Simulation summary

At the DFT (r2SCAN) level, hydrogen interstitial (H_i) in low-density amorphous InGaZnO₄, density 5.53 g/cc (number of atoms: 168, sample index: 4, Fermi level: CBM, reference: ½H₂) (remark: a learned potential made the glass; not checked against measurements) shows a formation energy at the most stable site (charge -1, counting only the hydride at -1) of 0.57 eV.